First-principles data

Crystal  Space group  System  Method  Result
FeMnCo2Ni8  P-31m  -  PBEsol  electronic density of states near the Fermi level (within about 0.4 eV) 1.223 states/eV per atom; spin polarisation in the vicinity of the Fermi level -36.36 %; maximum local spin moment 2.735 μ_B
LaY3Ag4O4  I4mm  (100) biaxial strain, ε∥ = +2%, ε⊥ = 0  optPBE-vdW  electronic density of states near the Fermi level (within about 0.4 eV) 0.244 states/eV per atom
BiSb3Te6  C2/m  C2/m order with 47% unlike pairs  EV93  electronic density of states near the Fermi level (within about 0.4 eV) 0.591 states/eV per atom
In4SiS3  Pmmm  -  r2SCAN+D4  electronic density of states near the Fermi level (within about 0.4 eV) 0.275 states/eV per atom